* wurtzite AlN [P63mc], Sc on Al's site next to a vacancy of Al, charge 0, spin 3/2, about Cs symmetry, nucleus: Al with 4 N at 1.87 to 1.89 Å, 1.87 Å from the atom with the most spin, mean of 2 alike, the lower in isotropic coupling's size of 2 such: DD-PBE0 on HSE06 geometries aluminum-27 nuclear quadrupole coupling eQV_zz/h -2.54 MHz, N↑ − N↓ in the atom's Voronoi cell 0.000 electrons